RPBE run on P_Si substitutional defect at the (111) twin boundary in MnP-type NiSi, one solute per 1.14 nm² of boundary area (remark: not checked against measurements) finished: minimum segregation energy over all sites, relative to a substitutional site in bulk NiSi (negative if bound) = -0.35 eV